First-principles data

1. Y$_2$AlInO$_6$ [#8], (100) plane strained biaxially by -3%, remaining dimensions unchanged: DFT-PBEsol (remark: without LO-TO splitting) ω$_{max}$(Γ) 785 cm⁻¹
2. TaWCo$_4$ [#65]: AM05 magnetic moment 0.32 μB per atom
3. Cs$_2$LiIrCl$_6$ [#164]: DFT-PBEsol total (electronic + ionic) dielectric constant 7.3
4. Ta$_2$NbV$_3$Mn$_6$ [#65], (010) plane strained biaxially by +1%: r2SCAN+SOC density of states N(E) averaged over approximately E$_F$ ± 0.4 eV 0.363 states/eV per atom
5. SrZrCu$_2$Zn$_2$ [#164]: PET-OMAD-S (machine-learned potential) (remark: without LO-TO splitting) ω$_{max}$(Γ) 203 cm⁻¹
6. IrAg$_7$ [#225], (001) plane strained biaxially by -1.5%: r2SCAN+SOC V/N 16.6 Å^3/atom
7. MgScTiCSn [#47]: SOGGA density of states N(E) averaged over approximately E$_F$ ± 0.2 eV 0.576 states/eV per atom
8. GePtS$_2$Se$_2$ [#44], using the SnPtS$_2$Se$_2$ cell parameters: DFT-HSE06 calculated energy gap 1.11 eV